Computed values

1. ordered Mg$_{0.5}$Zn$_{0.5}$Te (P$\bar{4}$m2): r²SCAN lattice thermal conductivity κ$_{a}$ at room temperature from r2SCAN BTE calculations 12.52 W/(m K), b-axis lattice thermal conductivity at room temperature from the Boltzmann transport equation with r2SCAN 12.52 W/(m K), r2SCAN BTE lattice thermal conductivity along c at room temperature 10.63 W/(m K), phonon mean free path at which the normalized cumulative κ$_{L}$ reaches 0.5 (BTE with r2SCAN, T = 300 K) 198.9 nm, isotropic average of the lattice thermal conductivity tensor at room temperature without isotopic disorder (phonon Boltzmann equation, r2SCAN meta-GGA) 12.37 W/(m K), Γ$_{4ph}$/Γ$_{total}$ of heat-carrying phonons at room temperature (r2SCAN, BTE) 19.0 %
2. orthorhombic BaI2 (Pnma), (111) surface: r2SCAN+rVV10 surface formation energy 0.33 J/m²
3. ZnScGaO$_{4}$ (R3m): HSE06 theoretical minimum direct energy gap 4.25 eV
4. Li2CeN2 (P-3m1): r²SCAN ρ 5.02 g/cm^3, E$_{compound}$ − E$_{competing}$ phases -145 meV per atom, cohesive energy of the solid 4.46 eV atom⁻¹
5. Ba$_{2}$CuScO$_{4}$ (P4/mmm): strained cells' levels (r2SCAN, without spin-orbit coupling) CBM deformation potential E$_{def}$ 2.0 eV
6. BaGeTeO6 (P312), temperature: 300: Boltzmann equation in the hybrid HSE06 Tr(κ$_{ph}$)/3 at room temperature at the HSE06 level 8.05 W/(m K), lattice thermal conductivity along the least conductive direction at room temperature (BTE, HSE06) 4.24 W/(m K), lattice thermal conductivity anisotropy ratio κ$_{max}$/κ$_{min}$ at room temperature (BTE, HSE06) 2.35, average phonon linewidth-to-frequency ratio at room temperature from the Boltzmann transport equation with HSE06 1.11 %, off-diagonal fraction κ$_{OD}$/κ$_{L}$ at room temperature from phonon Boltzmann transport at the HSE06 level 2.20 %
7. La$_{3}$NiGa (C2/m): r²SCAN net spin moment 0.00 μB/atom
8. LaMoO$_{4}$ (P2$_{1}$/c): r2SCAN+rVV10 G 58 GPa, Young's modulus E 154 GPa